Computed values

Formula  System  Theory  Remark  Result
hydroxylated (0001) slab of wurtzite ZnO (bridging OH: 5.6 nm⁻²)  surface Zn atom (bonded to 5 O; 1.0 Å below the adsorbate-free surface's top heavy atom; one of 2 alike) beside the adsorbed product of the step OH* + aniline → NHPh* + H2O, at a coverage of 0.92/nm²  r²SCAN+rVV10  the slab has an unscreened polarization field; the product may have lower forms  shortest Zn–O bond 2.07 angstrom; maximum bond distance r_max(Zn–O) 2.20 angstrom
amorphous InGaZnO₄ quenched at 270 K/ps  Ga atom (bonded to 4 O at 1.81 to 1.90 Å), pristine, quenched model 6  r²SCAN  such values missed their lab check; a learned potential made the glass  nuclear quadrupole coupling constant C_Q of ⁷¹Ga -12.3 MHz; quadrupolar asymmetry 0.30
Cl adlayer on the mixed Ni/Si-terminated NiSi(111) surface  simulation cell of 1.16 nm² in the surface plane  rev-vdW-DF2  not checked against measurements  ΔEf per adsorbate at 0.9 nm^-2 vs. Cl₂(g), mean -2.42 eV; ΔEf per adsorbate at 3.5 nm^-2 vs. Cl₂(g), mean -2.29 eV; ΔEf per adsorbate at 5.2 nm^-2 vs. Cl₂(g), mean -2.16 eV; ΔEf per adsorbate at 6.9 nm^-2 vs. Cl₂(g), mean -2.01 eV; ΔEf per adsorbate at 8.6 nm^-2 vs. Cl₂(g), mean -1.85 eV; ΔEf per adsorbate at 10.4 nm^-2 vs. Cl₂(g), mean -1.70 eV
O vacancy with added S near the amorphous Al₂O₃/amorphous InGaZnO₄ interface  d_int = 5.1 Å (in a-Al₂O₃, from interface #1)  r²SCAN  one site in one model; a nearby site is lower; a lower state of another sort isn't counted; a lower structure may be missing; not checked against measurements  passivation reaction energy (negative if exothermic) exchanging atoms with orthorhombic S8 (Fermi level at mid-gap of amorphous InGaZnO4) 0.89 eV; energy of the passivation reaction with H₂S that releases H₂ (negative = exothermic), EF at midgap of amorphous InGaZnO₄ 1.17 eV